Simulation summary

HSE06 on r2SCAN geometries predicts that an O atom (bonded to 1 Ga and 3 Zn; 3.48 Å from the defect) at an O vacancy (charge 0; the missing O was bonded to 2 Ga and 1 Zn; nearest metals Ga at 1.2 Å, Ga at 1.6 Å, Zn at 2.1 Å, Zn at 2.8 Å and Ga at 3.2 Å) in amorphous Ga-Zn oxide (Ga:Zn = 1:1) (remark: such values missed their lab check; a learned potential made the glass) has a quadrupole coupling C_Q of ¹⁷O of 3.53 MHz.

PBEsol gives HfO₂ in the tetragonal P42/nmc phase with 6.25% yttrium and 6.25% vanadium substitution on the cation sublattice (fully relaxed, single Hf₂₈Y₂V₂O₆₄ SQS) (remark: not checked against measurements; the tetragonal cell is distorted, and is tetragonal only on average) a shortest edge of the pseudocubic cell of 5.058 Å, a middle edge of the pseudocubic cell of 5.075 Å and a longest edge of the pseudocubic cell of 5.190 Å.

r2SCAN+rVV10 predicts that a surface Hf atom (bonded to 4 O and 2 F, and to F of the adsorbate; 1.1 Å below the adsorbate-free surface's top heavy atom; one of 2 alike) beside reacted SiF4 (split into F3Si (on Hf and O) and F (on Hf)) on fluorinated monoclinic HfO₂(001) with 7.6 × 10¹⁴ bridging F atoms/cm² (adsorbate coverage of 0.95 per nm²) (remark: one of several forms of this termination; the surface is metastable, as it has a lower form; other products may be lower) has a shortest bond length Hf-O of 1.92 Å, a longest bond length Hf-O of 2.22 Å, a shortest bond length Hf-F of 2.09 Å, a longest bond length Hf-F of 2.16 Å and a bond length Hf-F (to the adsorbate) of 2.38 Å.

r²SCAN predicts that a Ga atom (neighbours O at 1.89, 1.91, 1.94 and 2.01 Å; H at 1.64 Å; nearest metal Zn at 2.91 Å; 1.64 Å from the defect) at an O vacancy holding one H (charge -1; as H on metal; the missing O was bonded to 3 Ga; nearest metals Ga at 1.5 Å, Ga at 2.0 Å, Zn at 2.7 Å, Ga at 2.8 Å and Zn at 3.4 Å) in amorphous Ga-Zn-O with Ga:Zn = 2:1 (remark: such values missed their lab check; a learned potential made the glass; metals trap two of the electrons) has a quadrupole coupling C_Q of ⁷¹Ga of -13.9 MHz and a field-gradient asymmetry η of 0.54.

RPBE on rescaled rev-vdW-DF2 geometries gives Sc-substituted θ-CuAl₂(001) (Al-terminated, one Al → Sc, site depth 4.7 Å) (remark: the same calculation in rev-vdW-DF2 missed its lab check on pure metals) a substitution energy (Sc taken from solid Sc, Al returned to solid Al) of -0.72 eV.

PBEsol predicts that the band of the symmetric N-C stretch of CH3 bonded to N (one mode per cell) at the reacting site before the step SiMe3* → SiMe2* + Me* (earlier: SiMe3(NMe2) dissociates at its bond to NMe2) on clean Ru(0001) surface (cell covering 1.0 square nanometres) (remark: such values missed their lab check in r2SCAN+rVV10) has a harmonic wavenumber of 928 cm-1.

PBEsol gives an isolated Pt adatom on Al(111) under 3% biaxial compressive strain (remark: not checked against measurements) a hopping diffusion barrier in the easiest direction of 0.092 eV and a barrier for exchange with a surface atom of 0.396 eV.

CCSD(T)//ωB97X-D3(BJ) predicts that dissociative electron ionisation of isolated (SiCl₃)₂O to SiCl₃OSiCl₂⁺ + Cl + 2e⁻ (cation rearranged) (parent molecule: hexachlorodisiloxane) (remark: not checked against measurements) has a thermochemical threshold energy at 0 K of 11.97 eV.

r2SCAN on HSE06 geometries gives the carbon–gallium complex (CO–GaAl) in corundum (Al₂O₃) (charge -1, spin 1/2, about C1 symmetry, nucleus: O with 4 Al at 1.86 to 1.96 Å, 2.7 Å from the atom with the most spin, mean of 2 alike) a quadrupole coupling eQVzz/h of ¹⁷O of 2.23 MHz and a net spin on the atom (in its Voronoi cell) of 0.042 electrons.

r²SCAN gives the silicon–hydrogen complex (Si_La–Hᵢ) in hexagonal La₂O₃ (space group P3̄m1, No. 164) (charge +2, C1 but nearly Cs symmetry, local vibrational mode: the 4th highest of 7, a bend or wag of H across its bond to O) (remark: may depend on the cell's size and k-points) a share of the mode's kinetic energy (on the defect's H) of 0.90, a share of the mode's kinetic energy (on the defect's Si) of 0.03, a share of the mode's kinetic energy (on an O 0.97 Å from the defect's H) of 0.02 and an angle of the motion from the c axis (for the defect's H) of 44 degrees.

RPBE//rev-vdW-DF2 predicts that *MoCl₅ + *SiCl₃ → *MoCl₄ + *SiCl₄ on Si-terminated Mo₅Si₃(110) (remark: this method puts whole depositions too far uphill; a bond is so stretched that an adsorbate may be little more than its pieces) has a reaction energy (each species adsorbed separately) of -0.30 eV.

HSE06 gives a substitutional palladium impurity at the zirconium site (PdZr) in m-ZrO₂ (charge -3, spin 1/2, about C1 symmetry, nucleus: O with 3 Zr at 2.06 to 2.20 Å and 1 Pd at 2.12 Å, 2.12 Å from the atom with the most spin) a principal ¹⁷O hyperfine value (smallest in size) of -29.1 MHz, a principal ¹⁷O hyperfine value (middle in size) of -29.5 MHz, a principal ¹⁷O hyperfine value (largest in size) of -46.5 MHz and a core-polarization part of the isotropic ¹⁷O hyperfine coupling of 3.75 MHz.

HSE06-D3(BJ)//r2SCAN+rVV10 gives the reaction Mg(dmae)2* + 2 H* (on O) → Mg vacancy holding 2 H + Mg(dmae)2(g) (dmae = 2-dimethylaminoethoxide) at a top Mg atom (originally bonded to 5 O) on MgO (100) surface, no adsorbates (simulation cell with a 1.41 nm² cross-section parallel to the surface) (remark: not checked against measurements; a state may be metastable; crowded by its periodic images) a desorption energy of the etch product of 4.12 eV.

HSE06 predicts that chromium in an interstitial position (Crᵢ) in tetragonal perovskite TiPbO₃ (using elemental reference phases for the atomic chemical potentials) (remark: a lower state may be missing; a hybrid suits this metal reservoir poorly; not checked against measurements) has a formation energy with Fermi level in mid gap of -0.56 eV.

LDA gives a bilayer of HfSSe (S-Hf-Se from the bottom) on HfS2 in AbC BaC stacking (sites lettered from the bottom, anions in capitals, strained to a common lattice) (remark: not checked against measurements) a valence band maximum relative to the vacuum above of -5.752 eV and a conduction band minimum relative to the vacuum above of -5.487 eV.

optB88-vdW on rev-vdW-DF2 geometries gives an ordered monolayer of the carboxylic acid C8H8O2 (R-COOH → RCOO* + H*, R = benzyl, H* on a surface anion) on bare SnO₂(110) in the rutile structure (2-molecule cell, 4.66 molecules/nm²) (remark: not checked against measurements; sensitive to the slab's thickness; not every molecule is bonded to the surface; protons moved, so the layer isn't quite the equation's product) a reaction energy per molecule (from the uncoated surface and the gas, negative if favourable) of -2.40 eV.

HSE06 gives Sc on Ge's site in rutile GeO2 (space group P42/mnm) (in its lowest form at each charge) (remark: the supercell may bias an open shell's anisotropy; not checked against measurements) a slope of the formation energy with tensile biaxial strain in the (001) plane (charge 0) of -160 meV/% and a slope of the formation energy with tensile strain under uniaxial stress along [100] (charge 0) of -44 meV/%.

binary-encounter-Bethe (BEB) theory on G0W0 levels//ωB97X-D3(BJ) gives gaseous In(NH2)2 (name: diamidoindium) (remark: not checked against measurements) a total electron-impact ionization cross section at 50 eV of 10.0 Å², a total electron-impact ionization cross section at 70 eV of 10.6 Å², a total electron-impact ionization cross section at 100 eV of 10.4 Å², a total electron-impact ionization cross section at 200 eV of 8.50 Å², a total electron-impact ionization cross section at 500 eV of 5.18 Å² and a total electron-impact ionization cross section at 1000 eV of 3.20 Å².

RPBE//rev-vdW-DF2 gives the reaction MoH(Cp)* → MoH* + (Cp)* on Mo/Si-terminated tetragonal MoSi2(110) (remark: this method puts whole depositions too far uphill) a reaction energy (each species adsorbed separately) of 2.56 eV.

HSE06 ΔSCF gives an O atom (bonded to 1 H at 0.98 Å and 1 Ge at 1.76 Å with an angle of 113°; bonded to the added H; 4.6 Å into the amorphous GeO2 from the interface) at interstitial H (charge 0; spin moment 1 μB; 3.7 Å into the amorphous GeO2 from the interface) in a stack of GeO₂-covered Ge(001) (remark: atoms' shifts narrowly missed their lab check; one small model of the interface; the mean of any spin-split line; the H stays a proton, with its electrons on the stack's own atoms) a core-level O 1s binding-energy shift (relative to the mean line inside the amorphous GeO2 without the defect) of 0.54 eV.

DD-PBE0 gives H_i in a-In-Sn-O (In:Sn = 1:1) (mean over sites, EF = Ec, versus ½H₂) (remark: a learned potential made the glass; not checked against measurements; some of its traps are shallow in r2SCAN, and may ionise in a larger cell) a formation energy (charge -1) of 0.27 eV.

PBEsol on r2SCAN geometries gives one impact of a neutral 35 eV Ar atom on bare non-crystalline InGaZnO₄ (incidence along the surface normal, lateral distance 0.86 Å to the O atom 2.0 Å below the top and 1.02 Å to the Zn atom 2.0 Å below the top, slab temperature 0 K) (remark: not checked against measurements; one trajectory, not a mean; a learned potential made the glass) a lasting energy change (of the relaxed slab and whatever left it, at rest, over the untouched slab and the free projectile) of 2.63 eV.

r2SCAN+rVV10 with HSE06 band edges gives copper in an interstitial position (Cuᵢ) in Ge₄SeS₃ (space group P1̄, No. 2) (alloy with ordered site occupancies) (remark: a lower state may be missing) a highest stable charge of 1 e and a lowest stable charge of -1 e.

transition-state theory on r2SCAN+rVV10 with RPBE's prefactor gives a single Nb adatom at an A step (with a square microfacet) of Co(0001) (remark: this method missed its lab check on barriers) a rate per path of hopping on the terrace (25 °C) of 6.8e+08 s⁻¹, a rate per path of hopping on the terrace (100 °C) of 3.6e+09 s⁻¹, a rate per path of hopping on the terrace (250 °C) of 2.4e+10 s⁻¹ and a rate per path of hopping on the terrace (400 °C) of 6.7e+10 s⁻¹.